Simulation summary

Formula; Symmetry; Method; Result
InGa3As3Sb; Cm; r²SCAN; mean distance from Ga to its 4 nearest neighbours 2.527 Å
Ga2AlInPAs3; Pm; PBEsol; "mean distance from Ga to its 4 nearest neighbours 2.444 Å; mean distance from Al to its 4 nearest neighbours 2.431 Å"
Al2GaBP4; Pm; PBE; mean distance from Ga to its 4 nearest neighbours 2.357 Å
GaAl3In2N6; P1; PBEsol; mean distance from Ga to its 4 nearest neighbours 1.951 Å